| Formula | Symmetry | Case | Functional | Result |
|---|---|---|---|---|
| GeTi | #65 | - | DFT-HSE06 | energy of formation -0.53 eV/atom |
| Co5W | #38 | in the WIr5 lattice | PBEsol+DMFT | largest lasting moment of a d shell in the paramagnet 1.474 μB; largest instantaneous moment of a d shell 1.856 μB; mass enhancement of the quasiparticles 3.885 |
| AlN2Y | #12 | - | PET-MAD-S 1.6 (machine-learned potential) | volume 11.7 Å³/atom |
| N3Zn | #14 | - | PET-OMat-S+D3(BJ) (machine-learned potential) | volume 13.4 Å³/atom |
| AsCl6Ga | #148 | - | LMBJ | computed band gap 2.68 eV |
| IrPd5Si3 | #119 | - | r2SCAN+rVV10 | volume 15.0 Å³/atom |
| Co4Fe3Si | #139 | - | DFT-r2SCAN | net moment 1.97 μB/atom |
| C3CrSiTi | #156 | - | WC | density of states within about 0.2 eV of the Fermi level 0.368 states/eV per atom; spin polarisation near the Fermi level 15.06 %; largest spin moment on one atom 1.494 μB |
| BiLa4S7 | #115 | - | SevenNet-0 (machine-learned potential) | volume 24.6 Å³/atom |
| C8H10ClN3O | #2 | under 1 GPa | r2SCAN+D3(BJ) | lattice constant a 6.863 Å; lattice constant b 8.208 Å; lattice constant c 8.433 Å; density 1.550 g/cm³; mean distance to the nearest neighbour 1.136 Å; shortest distance from N to its first shell of neighbours 1.021 Å |
| Mg2Mn2S3Te | #8 | 120° spiral spin structure | DFT (LDA) | computed band gap 0.41 eV |
| HgCu4S5 | I-4 | - | DFT-r2SCAN | volume 18.7 Å³/atom |
| Mo3Nb2Ti | #65 | under biaxial strain of +0.75% in the (010) plane | DFT-PBEsol | density of states within about 0.2 eV of the Fermi level 1.009 states/eV per atom; energy relative to the unstrained cell 0.955 meV/atom; mean in-plane stress, positive in tension 1.558 GPa |
| GaHfMnPd | #216 | - | DFT-HSE06 | volume 15.1 Å³/atom |
| BiGaO6Se | #149 | - | DFT-r2SCAN | elastic constant C33 210.7 GPa; elastic constant C44 78.23 GPa; Poisson's ratio (Hill average) 0.305; longitudinal speed of sound in a polycrystal 6.082 km/s; transverse speed of sound in a polycrystal 3.224 km/s; elastic Debye temperature 467.6 K |
| CaCu2Al | R-3m | - | DFT-r2SCAN | volume 19.3 Å³/atom |